DFT results

| formula | system | method | shortest non-bonded adsorbate Ru to surface H distance [Å] |
|---|---|---|---|
| RuCp2 adsorbed on α-cristobalite SiO2(101) with 4.9 Si-CH3 per nm² | adsorbed without dissociation, 0.61/nm² | r2SCAN+rVV10 | 3.04 |